Simulation summary

Within transition-state theory on rev-vdW-DF2//r²SCAN+rVV10, bis(tert-butylimido)bis(dimethylamido)molybdenum adsorbed on a full inhibitor layer of ethanol (bound by EtOH → C2H5O* + ½ H2; 6.7 per nm²), less one molecule per cell, on clean tungsten (110) surface (in-plane cell area 1.48 nm², pressure of the gas 10 Pa) (remark: not checked against measurements; the reference layer relaxed to a lower form; with estimated vibrations) is found to have a log10 of the equilibrium fractional coverage by the intact molecule at 250 °C, ignoring reactions of -10.0.

Acetic acid adsorbed on a-Si3N4 with 4.3 NH2/nm² and 4.3 NH/nm² (in-plane cell area 1.16 nm², pressure of the gas 10 Pa) was studied in transition-state theory on r²SCAN+rVV10 (remark: not checked against measurements; one patch of a glass that a learned potential made; the slab has a lower form), where its log10 of the equilibrium fractional coverage by the intact molecule at 250 °C, ignoring reactions equals -4.6.

Bis(ethylcyclopentadienyl)ruthenium adsorbed on a full inhibitor layer of pivalic acid (bound by tBuCOOH → C5H9O2* + ½ H2; 3.4 per nm²) on clean copper (111) surface (in-plane cell area 1.48 nm², pressure of the gas 10 Pa) was studied in transition-state theory on r²SCAN+rVV10 (remark: not checked against measurements; with estimated vibrations), where its log10 of the equilibrium fractional coverage by the intact molecule at 250 °C, ignoring reactions equals -9.9.

Within transition-state theory on rev-vdW-DF2//r²SCAN+rVV10, bis(ethylcyclopentadienyl)ruthenium adsorbed on a full inhibitor layer of methanethiol (bound by MeSH → CH3S* + ½ H2; 6.3 per nm²) on bare Ru(0001) (1.57 nm² cell, gas at 10 Pa) (remark: not checked against measurements; with estimated vibrations) is found to have a log10 of the equilibrium fractional coverage by the intact molecule at 250 °C, ignoring reactions of -10.6.

Within transition-state theory on HSE06-D3(BJ)//r²SCAN+rVV10, MoO2Cl2 adsorbed on a full inhibitor layer of (dimethylamino)trimethylsilane (bound by SiMe3(NMe2) + H* → SiC3H9* + C2H7N; 2.7 per nm²) on a-Al2O3 (7.2 OH/nm²) (in-plane cell area 1.11 nm², pressure of the gas 10 Pa) (remark: not checked against measurements; one patch of a glass that a learned potential made; the slab has a lower form; with estimated vibrations) is found to have a log10 of the equilibrium fractional coverage by the intact molecule at 400 °C, ignoring reactions of -7.0.

Within transition-state theory on optB88-vdW//r²SCAN+rVV10, MoCl5 adsorbed on a full inhibitor layer of bis(dimethylamino)dimethylsilane (bound by SiMe2(NMe2)2 + H* → SiC4H12N* + C2H7N; 3.1 per nm²), less one molecule per cell, on a-Ta2O5 (4.7 OH/nm²) (in-plane cell area 1.27 nm², pressure of the gas 10 Pa) (remark: not checked against measurements; one patch of a glass that a learned potential made; the adsorbed precursor is ionized, so this holds only at about one per cell; the slab has a lower form; with estimated vibrations) is found to have a log10 of the equilibrium fractional coverage by the intact molecule at 400 °C, ignoring reactions of -5.4.

Bis(ethylcyclopentadienyl)ruthenium adsorbed on a full inhibitor layer of acetylacetone (enol) (bound by Hacac + OH* → C5H7O2* + H2O; 3.0 per nm²) on hydroxylated monoclinic ZrO2(-111) with 4.5 bridging OH nm⁻² (in-plane cell area 1.33 nm², pressure of the gas 10 Pa) was studied in transition-state theory on r²SCAN+rVV10 (remark: not checked against measurements; with estimated vibrations), where its log10 of the equilibrium fractional coverage by the intact molecule at 250 °C, ignoring reactions equals -8.4.

Within transition-state theory on optB88-vdW//r²SCAN+rVV10, hexanethiol adsorbed on a-SiO2 (4.1 OH/nm²) (in-plane cell area 1.45 nm², pressure of the gas 10 Pa) (remark: not checked against measurements; one patch of a glass that a learned potential made; the slab has a lower form) is found to have a log10 of the equilibrium fractional coverage by the intact molecule at 250 °C, ignoring reactions of -2.3.